## bare TiN(100), reaction [C4H7O]* + Ru(dmbd)(CO)3 → [C4H7O]Ru(dmbd)(CO)2* + CO (Ru(dmbd)(CO)3 = tricarbonyl(2,3-dimethylbutadiene)ruthenium) at a full inhibitor layer of butanal (bound by butanal → C4H7O* + ½ H2; 5.6 per nm²), 1.78 nm² cell
r2SCAN+rVV10 results
remark: not checked against measurements; a spectator ligand has slipped on or left its metal
apparent barrier (transition state vs. separated reactants): 2.44 eV
ETS − EIS, with the adsorbed state as initial state (IS): 3.05 eV
ΔEr for forming the adsorbed products from the non-interacting reactants: 2.45 eV
E(separated products) − E(separated reactants): 2.46 eV

## non-crystalline SiO2 with 4.1 surface OH groups per square nanometer, reaction O-H* + MoCl5 → O-MoCl4* + HCl at a full inhibitor layer of pivalic acid (bound by tBuCOOH + OH* → C5H9O2* + H2O; 2.8 per nm²), surface cell area 1.45 nm²
r2SCAN+rVV10 results
remark: not checked against measurements; one patch of a glass that a learned potential made; the slab has a lower form
apparent barrier (transition state vs. separated reactants): 0.96 eV
ETS − EIS, with the adsorbed state as initial state (IS): 1.88 eV
ΔETS = ETS(with inhibitor) − ETS(without inhibitor), best site on each surface: 1.37 eV
ΔEr for forming the adsorbed products from the non-interacting reactants: -0.58 eV
E(separated products) − E(separated reactants): -0.30 eV

## P-doped amorphous SiO2 (PSG) with eight Si atoms for every P atom (simulation cell Si32P4O74), reaction P-O + H2O → P-OH + H-O of one molecule with one P-O bond, scission of a representative 1.59 Å bond, with 4 O around the attacked phosphorus and 2 P subtending 133° at the leaving oxygen
r2SCAN on r2SCAN+rVV10 geometries results
remark: barely checked against measurements; the glass is a bond-switching model; probably about 0.2 eV too low, to judge by coupled cluster on molecules; the highest of 2 saddles; the H passes by way of another atom; a higher saddle may lie on the way
ΔE‡ (relative to the separated gas molecule and glass): 1.69 eV
activation barrier ΔE‡ referenced to the molecule's most stable precursor state at the bond: 2.07 eV

## bare Ru(0001) surface, reaction Hf(NMe2)4 → C8H23HfN4* + H* (by C-H scission; Hf(NMe2)4 = tetrakis(dimethylamido)hafnium) at a full inhibitor layer of 1,3-dimethylimidazol-2-ylidene (bound by IMe → C5H7N2* + ½ H2; 3.8 per nm²), less one molecule per cell,, surface cell area 1.57 nm²
rev-vdW-DF2//r2SCAN+rVV10 results
remark: not checked against measurements
apparent barrier (transition state vs. separated reactants): 0.53 eV
ETS − EIS, with the adsorbed state as initial state (IS): 1.39 eV
ΔETS = ETS(with inhibitor) − ETS(without inhibitor), best site on each surface: 3.37 eV
ΔEr for forming the adsorbed products from the non-interacting reactants: -0.38 eV

## silicon (100) surface, 2×1 dimer reconstruction, with one chlorine atom on each dimer atom, reaction Si2H6 → SiH2(SiH3)* + H* (opening one of the surface's Si-Si bonds), surface cell area 1.18 nm²
HSE06-D3(BJ)//r2SCAN+rVV10 results
remark: r2SCAN+rVV10 missed its lab check on barriers; a higher saddle may lie on the way
apparent barrier (transition state vs. separated reactants): 1.78 eV

## bare Mo(110), reaction Mo(NtBu)2(NMe2)2 → Mo(NtBu)2(NMe2)* + NMe2* (Mo(NtBu)2(NMe2)2 = bis(tert-butylimido)bis(dimethylamido)molybdenum) at a full inhibitor layer of butanethiol (bound by BuSH → C4H9S* + ½ H2; 5.9 per nm²), 1.54 nm² cell
r2SCAN+rVV10 results
remark: not checked against measurements; a surface atom is drawn up, over an unknown barrier; its electronic state is in doubt; the top may be a constrained point on the way into the layer
apparent barrier (transition state vs. separated reactants): 7.28 eV
ΔETS = ETS(with inhibitor) − ETS(without inhibitor), best site on each surface: 11.94 eV

## bare W(110) surface, reaction MoO2Cl2 → MoO2Cl* + Cl* at a full inhibitor layer of butylphosphonic acid (bound by BuPO3H2 → PC4H10O3* + ½ H2; 5.4 per nm²), less one molecule per cell,, surface cell area 1.48 nm²
rev-vdW-DF2//r2SCAN+rVV10 results
remark: not checked against measurements; the inhibitors move aside, over an unknown barrier; the reference layer relaxed to a lower form; the top may be a constrained point on the way into the layer
apparent barrier (transition state vs. separated reactants): -0.21 eV

## Cu2O(100) with 5.6 bridging OH per nm² (a model of copper's native oxide), reaction [C2H3O2]* + MoCl5 → Cl* + [C2H3O2]MoCl4* at a full inhibitor layer of acetic acid (bound by AcOH + OH* → C2H3O2* + H2O; 5.6 per nm²), less one molecule per cell,, 1.43 nm² cell
r2SCAN+rVV10 results
remark: not checked against measurements; from a constrained structure, not a true saddle; the constraint may raise the top
apparent barrier (transition state vs. separated reactants): -1.21 eV
ETS − EIS, with the adsorbed state as initial state (IS): 0.67 eV

## amorphous Si3N4 with 4.3 NH2 and 4.3 NH per 100 Å² of surface, reaction C5H9O2* + H2 → tBuCOOH + H* at a full inhibitor layer of pivalic acid (bound by tBuCOOH + NH2* → C5H9O2* + NH3; 3.4 per nm²), surface cell area 1.16 nm²
optB88-vdW//r2SCAN+rVV10 results
remark: r2SCAN+rVV10 missed its lab check on layers' densities and losses; a higher saddle may lie on the way; its edge-sharing tetrahedra may be unusually reactive; one patch of a glass that a learned potential made; the slab has a lower form
apparent barrier (transition state vs. separated reactants): 1.84 eV
highest energy barrier from a minimum lying on the path itself: 1.81 eV

## non-crystalline HfO2 with 6.7 surface OH groups per square nanometer, reaction O-H* + Hf(NEtMe)4 → O-Hf(NEtMe)3* + HNEtMe (Hf(NEtMe)4 = tetrakis(ethylmethylamido)hafnium) at a full inhibitor layer of acetylacetone (enol) (bound by Hacac + OH* → C5H7O2* + H2O; 3.3 per nm²), surface cell area 1.19 nm²
r2SCAN+rVV10 results
remark: not checked against measurements; a surface atom is drawn up, over an unknown barrier; an unconfirmed saddle; one patch of a glass that a learned potential made
apparent barrier (transition state vs. separated reactants): 1.22 eV
ΔETS = ETS(with inhibitor) − ETS(without inhibitor), best site on each surface: 3.38 eV

## amorphous Al2O3 with 7.2 OH per nm², reaction O-H* + Mo(PhEt)2 → O-Mo(PhEt)(PhEt·H)* (Mo(PhEt)2 = bis(ethylbenzene)molybdenum) at a full inhibitor layer of acetic acid (bound by AcOH + OH* → C2H3O2* + H2O; 5.4 per nm²), 1.11 nm² cell
optB88-vdW//r2SCAN+rVV10 results
remark: not checked against measurements; an unconfirmed saddle; one patch of a glass that a learned potential made; the reference layer relaxed to a lower form; the slab has a lower form
apparent barrier (transition state vs. separated reactants): 3.61 eV
ETS − EIS, with the adsorbed state as initial state (IS): 4.62 eV
ΔETS = ETS(with inhibitor) − ETS(without inhibitor), best site on each surface: 3.58 eV

## amorphous Si36F8O68 representing fluorosilicate glass (SiOF) with 7 at.% F, reaction Si-O + HF → Si-F + H-O of one molecule with one Si-O bond, scission of a representative 1.62 Å bond, with 4 O around the attacked silicon and 2 Si subtending 142° at the leaving oxygen
r2SCAN+rVV10 results
remark: barely checked against measurements; the glass is a bond-switching model; probably about 0.2 eV too low, to judge by coupled cluster on molecules
ΔE‡ (relative to the separated gas molecule and glass): 0.92 eV
activation barrier ΔE‡ referenced to the molecule's most stable precursor state at the bond: 1.42 eV

## non-crystalline Al2SiO5, reaction Al-O + H2O → Al-OH + H-O of one molecule with one Al-O bond, bond selected as typical, Al–O distance 1.81 Å, first shell of 4 O for the attacked Al and 3 Al for the leaving O, Al–O–Al angles involving the bond 110°, 115°
PBE0-D3(BJ) on r2SCAN+rVV10 geometries results
remark: barely checked against measurements; a learned potential made the glass; other bonds change too; probably about 0.2 eV too low, to judge by coupled cluster on molecules; the search is unsure in glasses with a metal; the attacked bond doesn't fully break
ΔE‡ (relative to the separated gas molecule and glass): 1.71 eV

## bare Cu(111), reaction Hf(NMe2)4 → C8H23HfN4* + H* (by C-H scission; Hf(NMe2)4 = tetrakis(dimethylamido)hafnium) at a full inhibitor layer of methanethiol (bound by MeSH → CH3S* + ½ H2; 6.1 per nm²), less one molecule per cell,, 1.48 nm² cell
rev-vdW-DF2//r2SCAN+rVV10 results
remark: not checked against measurements; the inhibitors move aside, over an unknown barrier
apparent barrier (transition state vs. separated reactants): 0.28 eV
ETS − EIS, with the adsorbed state as initial state (IS): 0.61 eV

## amorphous SiBCN (hydrogen content 8 at.%, cell composition Si28B24N54C8H10), reaction B-C + HF → B-F + H-C of one molecule with one B-C bond, for a single 1.59 Å bond selected for its low transition-state energy, attacked B coordinated by 2 N and 1 C, leaving C by 3 B and 1 Si at 99°, 116° and 126° to that bond
PBE0-D3(BJ) on r2SCAN+rVV10 geometries results
remark: barely checked against measurements; the glass is a bond-switching model; this glass's gap and easiest reactions may be those of defects; probably about 0.2 eV too low, to judge by coupled cluster on molecules
ΔE‡ (relative to the separated gas molecule and glass): 0.22 eV
activation barrier ΔE‡ referenced to the molecule's most stable precursor state at the bond: 0.96 eV

## amorphous SiOCN with 11% H (modelled as Si40O40N18C10H14), reaction Si-O + HF → Si-F + H-O of one molecule with one Si-O bond, mean over 3 typical bonds
r2SCAN on r2SCAN+rVV10 geometries results
remark: barely checked against measurements; the glass is a bond-switching model; probably about 0.2 eV too low, to judge by coupled cluster on molecules; at some sites the attacked bond doesn't fully break; at some sites a higher saddle may lie on the way
ΔE‡ (relative to the separated gas molecule and glass): 1.29 eV
activation barrier ΔE‡ referenced to the molecule's most stable precursor state at the bond: 1.75 eV

## hydrogenated amorphous silicon carbonitride (SiCN:H) with 39% H (modelled as Si36N22C28H54), reaction Si-H + HBr → Si-Br + H2 of one molecule with one Si-H bond, at one 1.49 Å bond picked for a low product, with the attacked Si bonded to 1 H and 3 N, and the leaving H to 1 Si
rev-vdW-DF2 on r2SCAN+rVV10 geometries results
remark: barely checked against measurements; the glass is a bond-switching model; other bonds change too; probably about 0.2 eV too low, to judge by coupled cluster on molecules
ΔE‡ (relative to the separated gas molecule and glass): 0.92 eV
activation barrier ΔE‡ referenced to the molecule's most stable precursor state at the bond: 0.60 eV

## non-crystalline Na2Si2O5, reaction Na-O + H2O → Na-OH + H-O of one molecule with one Na-O bond, at one typical 2.23 Å bond of the attacked NaO5 unit, leaving-group O attached to 1 Si and 3 Na, its other bonds at 97°, 97° and 134° to this one
PBE0-D3(BJ) on r2SCAN+rVV10 geometries results
remark: barely checked against measurements; a learned potential made the glass; other bonds change too; probably about 0.2 eV too low, to judge by coupled cluster on molecules; the search is unsure in glasses with a metal; the attacked bond doesn't fully break
ΔE‡ (relative to the separated gas molecule and glass): 0.72 eV

## non-crystalline InGaZnO4 with 6.9 surface OH groups per square nanometer, reaction O-H* + HfCl4 → O-HfCl3* + HCl at a full inhibitor layer of (dimethylamino)trimethylsilane (bound by SiMe3(NMe2) + H* → SiC3H9* + C2H7N; 3.4 per nm²), surface cell area 1.16 nm²
r2SCAN+rVV10 results
remark: not checked against measurements; from a constrained structure, not a true saddle; one patch of a glass that a learned potential made; the slab has a lower form; the true top may be higher
apparent barrier (transition state vs. separated reactants): 1.23 eV
ETS − EIS, with the adsorbed state as initial state (IS): 1.61 eV
ΔETS = ETS(with inhibitor) − ETS(without inhibitor), best site on each surface: 3.05 eV

## non-crystalline Ta2O5 with 4.7 surface OH groups per square nanometer, reaction O-H* + MoO2Cl2 → O-MoO2Cl* + HCl at a full inhibitor layer of trimethoxy(propyl)silane (bound by Si(nPr)(OMe)3 + H* → SiC5H13O2* + CH4O; 1.6 per nm²), surface cell area 1.27 nm²
ωB97M-V//r2SCAN+rVV10 results
remark: not checked against measurements; one patch of a glass that a learned potential made; the slab has a lower form
apparent barrier (transition state vs. separated reactants): -0.27 eV
ETS − EIS, with the adsorbed state as initial state (IS): 0.67 eV
ΔETS = ETS(with inhibitor) − ETS(without inhibitor), best site on each surface: 0.85 eV
ΔEr for forming the adsorbed products from the non-interacting reactants: -0.75 eV
E(separated products) − E(separated reactants): -0.34 eV

## bare Pt(111) surface, reaction Hf(NMe2)4 → C8H23HfN4* + H* (by C-H scission; Hf(NMe2)4 = tetrakis(dimethylamido)hafnium) at a full inhibitor layer of acetylacetone (enol) (bound by Hacac → C5H7O2* + ½ H2; 2.4 per nm²), surface cell area 1.67 nm²
r2SCAN+rVV10 results
remark: not checked against measurements
apparent barrier (transition state vs. separated reactants): -0.33 eV
ETS − EIS, with the adsorbed state as initial state (IS): 0.55 eV
ΔETS = ETS(with inhibitor) − ETS(without inhibitor), best site on each surface: 3.20 eV
ΔEr for forming the adsorbed products from the non-interacting reactants: -0.96 eV

## non-crystalline HfSiO4, reaction Si-O + H2O → Si-OH + H-O of one molecule with one Si-O bond, scission of a representative 1.62 Å bond, with 4 O around the attacked silicon and 2 Si subtending 133° at the leaving oxygen
r2SCAN+rVV10 results
remark: barely checked against measurements; a learned potential made the glass; probably about 0.2 eV too low, to judge by coupled cluster on molecules; the search is unsure in glasses with a metal
ΔE‡ (relative to the separated gas molecule and glass): 1.33 eV
activation barrier ΔE‡ referenced to the molecule's most stable precursor state at the bond: 1.79 eV

## low-k organosilicate glass (SiCOH) with a 2:3 CH3:Si ratio (Si27C18O45H54 supercell), reaction Si-O + H2 → Si-H + H-O of one molecule with one Si-O bond, on average for 3 bonds taken as representative
rev-vdW-DF2 on r2SCAN+rVV10 geometries results
remark: barely checked against measurements; the glass is a bond-switching model; probably about 0.2 eV too low, to judge by coupled cluster on molecules
ΔE‡ (relative to the separated gas molecule and glass): 2.62 eV
activation barrier ΔE‡ referenced to the molecule's most stable precursor state at the bond: 2.71 eV